Calculated properties

crystal  symmetry  case  theory  remark  result  expt.
Ca₃In₂Sb₄  Pnnm  -  SevenNet-0 (machine-learned potential)  -  min. optical phonon freq. at Γ (imag. as negative) 11.76 1/cm  -
α-quartz beryllium difluoride  P3₁21  -  PBEsol  -  min. optical phonon freq. at Γ (imag. as negative) 87.49 1/cm; mean clamped-ion dielectric constant 1.832; static refractive index n(0) averaged over directions 1.353; birefringence (n_e − n_o) 0.003  BeF2 (phase not stated): refractive index 1.328 (at 589 nm)
PtCu  P4/mmm  at 6 GPa  PBEsol  -  min. optical phonon freq. at Γ (imag. as negative) 181.0 1/cm  -
Ti₄NbN₅  I4/mmm  -  MACE-MPA-0 (machine-learned potential)  -  min. optical phonon freq. at Γ (imag. as negative) 88.71 1/cm  -
ordered Hf₀.₂Zr₀.₈O₂  I4/m  -  SevenNet-l3i5 (machine-learned potential)  -  min. optical phonon freq. at Γ (imag. as negative) 90.98 1/cm  -
Cu3Au3Sn2  Amm2  -  PET-OMat-S (machine-learned potential)  -  min. optical phonon freq. at Γ (imag. as negative) 20.53 1/cm  -
Ba₂ZrPbO₆  P4/mmm  -  MACE-MPA-0 (machine-learned potential)  -  min. optical phonon freq. at Γ (imag. as negative) -60.51 1/cm  -
CsNbO₃ (cesium metaniobate)  P4mm  -  PBE  -  min. optical phonon freq. at Γ (imag. as negative) 79.95 1/cm  -
Al3PAs2  Imm2  on the lattice of Ga3PAs2  PET-OMAD-S (machine-learned potential)  -  min. optical phonon freq. at Γ (imag. as negative) 85.55 1/cm  -
ordered Sn₀.₂Si₀.₃Ge₀.₅  I4̄m2  -  MACE-MPA-0 (machine-learned potential)  -  min. optical phonon freq. at Γ (imag. as negative) 47.83 1/cm  -
TaCrN₂  P6̄  -  PET-OMat-S (machine-learned potential)  -  min. optical phonon freq. at Γ (imag. as negative) 108.2 1/cm  -
PtCu2  P-3m1  +1% biaxial strain in the (0001) plane  EAM (force field)  -  min. optical phonon freq. at Γ (imag. as negative) 72.43 1/cm  -
Sn₃S₂Se₄  R3  -  PBE+D3(BJ)  -  min. optical phonon freq. at Γ (imag. as negative) 60.57 1/cm  -
VFe₂Al  Fm3̄m  +2% biaxial strain in the (110) plane  r2SCAN  -  min. optical phonon freq. at Γ (imag. as negative) 234.3 1/cm  -
hcp elemental cadmium  P6₃/mmc  -  PET-OMat-S (machine-learned potential)  doubtful: it relaxed to a cell whose proportions differ from the given one's by over 8%  min. optical phonon freq. at Γ (imag. as negative) 35.01 1/cm  -
GeSb₂Se₄  -  sheet  SevenNet-0 (machine-learned potential)  -  min. optical phonon freq. at Γ (imag. as negative) 19.27 1/cm  -